First-principles data

Formula  System  Method  Transition-state imaginary wavenumber (magnitude) [cm⁻¹]  Interatomic distance between nitrogen and hydrogen in the transition state, for the bond that breaks [Å]  Interatomic distance between platinum and carbon in the transition state, for the bond that breaks [Å]  d(C-H) of the forming bond in the transition state [Å]  d(Pt-N) of the forming bond in the transition state [Å]
the gas-phase reaction PtMe2(cod) + NH3 → PtMe(NH2)(cod) + CH4  cod: 1,5-cyclooctadiene  PBE0-D3(BJ)  1537  1.299  2.492  1.408  2.172